Simulation summary

Crystal, Symmetry, Method, Density of states within about 0.2 eV of the Fermi energy [states/eV per atom]
CSi5, P3m1, TASK, 0.032